Simulation summary

r2SCAN+rVV10 run on monoclinic Fe₃CrAs₃ (C2/m, #12) finished: ρ = 7.03 g/cm^3, decomposition energy ΔEd (compound minus competing phases) = 69 meV atom⁻¹, atomization energy per atom = 4.08 eV/atom, N(EF) = 0.54 per eV per atom
r2SCAN+U run on triclinic CoRbO₂ (P-1, #2) finished: calculated min. direct gap = 1.52 eV